monoclinic hafnia, Ba replacing Hf paired with Ba replacing Hf, charge -1, spin 1/2, about C1 symmetry, nucleus: Hf with 7 O at 2.07 to 2.32 Å, 3.79 Å from the atom with the most spin; HSE06 (remark: this charge is never the stable one; the isotropic part lacks core polarization); isotropic ¹⁷⁷Hf hyperfine coupling a: 11.3 MHz; axial ¹⁷⁷Hf hyperfine coupling b (A∥ = a + 2b): 3.97 MHz
HZO (HfZrO₄) (Pc), Ta replacing Hf paired with Sc replacing Hf, polar orthorhombic phase, Hf and Zr in alternate (001) planes, charge -1, spin 1/2, about C1 symmetry, nucleus: Hf with 7 O at 2.04 to 2.27 Å, 3.79 Å from the atom with the most spin; DD-PBE0 on HSE06 geometries (remark: hardly checked against measurements for such a metal; the isotropic part lacks core polarization); isotropic ¹⁷⁷Hf hyperfine coupling a: 2.22 MHz; axial ¹⁷⁷Hf hyperfine coupling b (A∥ = a + 2b): 0.36 MHz
zircon-type hafnium orthosilicate, vacancy on the O sublattice paired with Si on the Hf site, charge +1, spin 1/2, about Cs symmetry, nucleus: Hf with 8 O at 2.10 to 2.28 Å, 3.65 Å from the atom with the most spin; r2SCAN on HSE06 geometries (remark: this charge is never the stable one; the isotropic part lacks core polarization); isotropic ¹⁷⁷Hf hyperfine coupling a: 30.3 MHz; axial ¹⁷⁷Hf hyperfine coupling b (A∥ = a + 2b): 2.20 MHz
sapphire (aluminum oxide), La replacing Al paired with Hf replacing Al, charge +2, spin 1/2, about C1 symmetry, nucleus: Hf with 6 O at 1.99 to 2.08 Å, part of the defect, 5.39 Å from the atom with the most spin; HSE06 (remark: the isotropic part lacks core polarization); isotropic ¹⁷⁷Hf hyperfine coupling a: -0.28 MHz; axial ¹⁷⁷Hf hyperfine coupling b (A∥ = a + 2b): 0.02 MHz